First-principles data

With LAK on r²SCAN geometries, we obtain for a Zn atom (bonded to 3 O; to 4 O without the defect; 2.13 Å from the defect) at an O vacancy holding one H (charge -1; as H on metal; the missing O was bonded to 1 In and 3 Zn; nearest metals In at 1.4 Å, Zn at 1.8 Å, Zn at 2.1 Å, Zn at 2.7 Å and Zn at 3.3 Å) in amorphous In-Zn oxide (In:Zn = 1:3) (remark: such values missed their lab check; a learned potential made the glass; it may ionize in a larger cell; metals trap two of the electrons, and in HSE06 such forms are almost never as stable as charge +1) a quadrupole coupling C_Q of ⁶⁷Zn of 28.0 MHz.
With LAK, we obtain for a W vacancy in a stack of orthorhombic Hf0.5Zr0.5O2 between W(001) electrodes with 6.0 more O per nm² (in the electrode's outer plane at interface 1, at a site bonded to 2 O + 6 W, 7.5×10¹³ per cm²) (remark: one site in one model; includes another atom's leaving its site; includes a wider rearrangement of the stack; another form of the defect shifts it differently; only its sign was checked against measurements) a shift of the electron barrier (positive if the effective work function rises) of -0.17 eV.
Calculations on the aqueous cleavage of the Si-Ge bond of SiH2(GeH3)-GeH3 (a cluster model of SiGe) by HF with acetic acid (3 further explicit waters, etchant at 1 mol/L, its parts already together, associative path) with ωB97M-V/C-PCM//B3LYP-D4 (remark: this method missed its lab check; the change with temperature is unreliable; ωB97M-V's barriers for Ge and SiGe are far above those from measured etch rates) yield a log10 of the Eyring rate per bond in s⁻¹ (80 °C, 1 mol/L of preassociated etchant) of -4.5.
With PBEsol on r²SCAN geometries, we obtain for vacancy-mediated migration of Fe in TiSi2 (titanium disilicide) [Fddd] (on Ti's site, paired with a vacancy of Ti, axes a < b < c) (remark: not checked against measurements; an upper bound; a lower path may be missing; activation energies built on it missed their lab check) a migration barrier (along [1-10]) of 4.05 eV, a upper bound on the migration barrier (within the (001) plane) of 4.41 eV, a upper bound on the migration barrier (in all three dimensions) of 4.41 eV and a top of the highest hop in which the guest moves (above the lowest guest-vacancy pair) of 4.05 eV.
Calculations on the Sb(Ga) defect in GaN (gallium mononitride) (in its lowest form at each charge) with hybrid DFT (HSE06) (remark: not checked against measurements) yield a transition level above valence band (+2/+1) of 2.53 eV, a pressure coefficient of the transition level's height above the valence band (+2/+1) of 17 meV/GPa and a pressure coefficient of the transition level's depth below the conduction band (+2/+1) of 22 meV/GPa.
Calculations on an O atom (bonded to 1 Si at 1.53 Å; 0.0 Å from the defect's centre; 5.5 Å into the amorphous SiO2 from the interface) at an O dangling bond (backed by one Si) (charge -1; 5.5 Å into the amorphous SiO2 from the interface) in a stack of SiO2 on Si(001) under 1.5% biaxial tension with HSE06 ΔSCF (remark: atoms' shifts narrowly missed their lab check; one small model of the interface) yield a core-level O 1s binding-energy shift (relative to the mean line inside the amorphous SiO2 without the defect) of -5.43 eV.
With dielectric-dependent range-separated hybrid r²SCAN, we obtain for Se_Sn point defect in unsupported puckered 2D SnSe (remark: a shallow level, mostly set by the cell's size; depends on the cell's size; the same atoms are lower as another defect; one charge is never the lowest in HSE06 (negative U); an unsure charge correction; such values missed their lab check) a transition level above valence band (-1/-2) of 0.76 eV, a transition level below conduction band (-1/-2) of 1.43 eV and a transition level relative to the vacuum level (-1/-2) of -4.32 eV.
With dielectric-dependent range-separated hybrid r²SCAN, we obtain for substitutional defect Ru_Pt in an unsupported 1T-PtS2 sheet one monolayer thick (remark: such values missed their lab check) a transition level above valence band (+1/0) of 0.50 eV, a transition level below conduction band (+1/0) of 2.66 eV, a transition level relative to the vacuum level (+1/0) of -6.76 eV, a transition level above valence band (0/-1) of 1.77 eV, a transition level below conduction band (0/-1) of 1.39 eV and a transition level relative to the vacuum level (0/-1) of -5.49 eV.
With r²SCAN+rVV10, we obtain for an unsupported (111) nanosheet comprising 5 cationic layers of c-ZrO2 (Fm-3m) (in-plane lattice relaxed, with areas as cut, bare, held to its symmetry) (remark: not checked against measurements; keeps its phase only while its symmetry is held) a mean bond length in cation layer 1 (counted from the surface, mean of both faces) of 2.182 Å, a mean bond length in cation layer 2 (counted from the surface, mean of both faces) of 2.182 Å and a mean bond length in cation layer 3 (counted from the surface, mean of both faces) of 2.186 Å.
With LAK, we obtain for GeN2Sr2 [Cmce] (r2SCAN structure, axes a < b < c) (remark: its Fermi surface is small, so slight doping could change this greatly) a product ρλ of resistivity and mean free path (constant mean free path, along a) of 160 ×10⁻¹⁶ Ω m², a product ρλ of resistivity and mean free path (constant mean free path, along b) of 1600 ×10⁻¹⁶ Ω m², a product ρλ of resistivity and mean free path (constant mean free path, along c) of 425 ×10⁻¹⁶ Ω m² and a product ρλ of resistivity and mean free path (constant mean free path, from the conductivity's mean over directions) of 325 ×10⁻¹⁶ Ω m².
Calculations on TaN (tantalum(III) nitride) [P-6m2] (WC-type structure, in shear on (0001) along [2-1-10], other stresses relaxed) with DFT (PBEsol) (remark: not checked against measurements; in r2SCAN an instability sets in before the peak) yield an engineering shear strain at the peak stress of 24.5 %.
Calculations on a 5-atom Ni cluster on bare monoclinic HfO2(-111) (unreacted with the surface) with DFT (PBEsol) (remark: the same calculation in r2SCAN+rVV10 missed its lab check) yield an energy of the heaped or upright form less the flat-lying form of -0.81 eV.
Calculations on the surface step TaI5* + AlH2* → TaI4* + AlH2I* on the aluminum-terminated (110) face of Al3Ta with harmonic transition-state theory on RPBE//rev-vdW-DF2 (remark: further bonds break past the saddle) yield a log10 of the backward rate constant in s⁻¹ (300 °C, per site at unit coverages) of -4.0.
With r²SCAN+rVV10, we obtain for monoclinic (P21/c) ZrO2 with Sn on 6.25% of the cation sites and uncompensated vacancies on 1.56% of the O sites (stress-free, one quasi-random Zr30Sn2O63 cell) a mean Born effective charge of Sn of 4.00 e, a mean Born effective charge of Zr of 5.31 e and a mean Born effective charge of O of -2.66 e.
With HSE06 ΔSCF on r²SCAN geometries, we obtain for a Ga atom (neighbours O at 1.79, 1.85, 1.85 and 1.87 Å; nearest metal In at 3.07 Å) in amorphous In-Ga-Zn-O (In:Ga:Zn = 10:1:1) (defect-free, quenched sample 2) (remark: not checked against measurements; a learned potential made the glass) a core-level Ga 2p binding-energy shift (relative to its element's mean in the defect-free film) of -0.08 eV.
Calculations on a 6-atom Mo cluster on bare AlN(10-10) (lowest form found, unreacted with the surface) with HSE06+D3(BJ)//r²SCAN+rVV10 (remark: the same calculation in r2SCAN+rVV10 missed its lab check; a larger cell may hold a lower, longer shape; the flat form isn't level) yield a binding energy per atom against isolated adatoms (positive if bound) of 1.74 eV, a binding energy per atom against free atoms (positive if bound) of 4.09 eV and an energy to split into adsorbed clusters of 4 and 2 atoms of 2.53 eV.